Calculated properties

[PBEsol] Cu, +1.5% equibiaxial strain in (110): DOS near E_F (about ±0.2 eV) = 0.313 states/eV per atom, average Fermi velocity = 10.64 10⁵ m/s
[HSE06@PBE] HgS4Zn3 (P-4m2, No. 115), +2.4% (001) biaxial strain, out-of-plane dimension fixed: calculated minimum direct energy gap = 2.118 eV
[PW91] S2Sn, free-standing 2D crystal, biaxial strain ε_∥ = +0.75% (remark: without LO-TO splitting): maximum zone-center phonon frequency (no LO-TO splitting) = 342 cm-1
[PBEsol] Zn4S2SeTe (P3m1), P3m1 order with 30% unlike pairs: density ρ = 5.012 g/cm3, mean nearest-neighbor separation = 2.378 angstrom, cell length a = 3.956 angstrom, c lattice constant = 26.02 angstrom